First-principles data

With DFT (r2SCAN), we obtain for a dilute In solute in V2Mo2C3 (C2/m) an E_sol(In_Mo) of 2.80 eV, a solution energy of In on the Mo site at saturation of 2.86 eV and an In_Mo defect relaxation volume ΔV_rel of 4.7 Å3.